DFT results

## diantimony pentoxide in C2/c
r²SCAN results
heat of formation: -1.4 eV per atom
observed: formation enthalpy -232 kcal/mol (298 K)